Simulation summary

DFT-r2SCAN gives the V$_\text{Zn}^{0}$ defect (8-fold site) in InZn$_{3}$Y$_{4}$ [R$\bar{3}$m, #166] (32-site supercell) a density of states within about 0.4 eV of the Fermi level of 0.767 states/eV per atom. DFT-HSE06 predicts that GaIn$_{2}$Te$_{2}$Se [I4mm, #107] has a density of states within about 0.4 eV of the Fermi level of 0.385 states/eV per atom.